DFT results

formula	symmetry	method	result
TiPt2Cu	I4/mmm, no. 139	TM	formation energy -0.7 eV/atom
Y3Au3Ag3Al2Ga	Imm2, no. 44	hybrid DFT (HSE06)	computed electronic band gap 0.0 eV